Calculated properties

## CHCHCHCHCCHCH + O → CHCHCCHCHCHC + OH reaction with all species adsorbed on Rh(100)
RPBE//rev-vdW-DF2 results
ΔE‡ from the separately adsorbed reactants: 0.84 eV